First-principles data

Calculations on TaCo4Cu (F-43m) (+1.5% biaxial strain in the (001) plane) with GGA-PBEsol yield a volume of 11.7 Å³ per atom.

Calculations on C12H30I4N2 (C2/m) (at 6 GPa) with GGA-PBEsol (remark: doubtful) yield a hole mass (harmonic mean over directions) of 2.183 m_e.

Calculations on Ba2FePbO6 (No. 225) (at 12 GPa) with r²SCAN (remark: not the ground state) yield a magnetic moment of 0.40 μB per atom.

With r²SCAN+rVV10, we obtain for Re2MoTe6 (C2/m) a density of 9.053 g/cm³, a mean distance to the nearest neighbour of 2.658 Å, a lattice constant a of 17.49 Å, a lattice constant b of 3.462 Å, a lattice constant c of 8.168 Å and a β of the conventional cell of 113.8 °.

Calculations on NaCuHgSnTe4 (No. 82) with r²SCAN yield a volume of 33.9 Å³ per atom.

Calculations on Pb2SiGe2 (R3m) (on the lattice of Sn2SiGe2) with optB88-vdW yield a density of states within about 0.2 eV of the Fermi level of 0.190 states/eV per atom.

In experiments on Ga2S3 (Cc) at ambient pressure, the band gap is 3.2 eV. Calculations on Ga2S3 (R-3m) (at 1.5 GPa) with M08-SO yield a computed band gap of 3.08 eV.

With CAM-B3LYP, we obtain for ordered Cd0.625Mg0.375S0.875Te0.125 (No. 8) a computed smallest direct gap of 5.025 eV.

With GGA-PBEsol, we obtain for Bi2TaVO8 (P2/c) a volume of 14.9 Å³ per atom.

With r²SCAN, we obtain for TiSi3NbC5 (No. 156) (+1% uniaxial strain along [0001]) a density of states within about 0.2 eV of the Fermi level of 0.288 states/eV per atom, an energy relative to the unstrained cell of 1.175 meV/atom and a uniaxial stress, positive in tension of 3.497 GPa.

Calculations on LiCd2GaSe4 (No. 121) with r²SCAN yield a volume of 26.2 Å³ per atom.

Calculations on CaAl2Te4 (No. 97) (+2% biaxial strain in the (110) plane) with HSE06 yield a computed smallest direct gap of 2.160 eV, a hole mass (harmonic mean over directions) of 0.496 m_e, an energy relative to the unstrained cell of 5.203 meV/atom and a mean in-plane stress, positive in tension of 1.299 GPa.

Calculations on Ir2Ni (No. 164) with N12 yield a volume of 13.0 Å³ per atom.

Calculations on ordered HgSe0.8Te0.2 (No. 160) with r²SCAN yield a volume of 30.8 Å³ per atom.

With vdW-DF-cx, we obtain for Sr2FeTaO6 (No. 123) (+1% biaxial strain in the (001) plane) a density of states within about 0.2 eV of the Fermi level of 0.286 states/eV per atom, a spin polarisation near the Fermi level of -43.73 %, a largest spin moment on one atom of 3.170 μB, an energy relative to the unstrained cell of 3.015 meV/atom and a mean in-plane stress, positive in tension of 3.720 GPa.

Experiment gives SrO (NaCl structure, Fm-3m) at ambient pressure a smallest direct gap of 5.79 eV (2 K, at X). Calculations on CsCl-type SrO (at 5 GPa) with r²SCANh yield a computed smallest direct gap of 4.118 eV.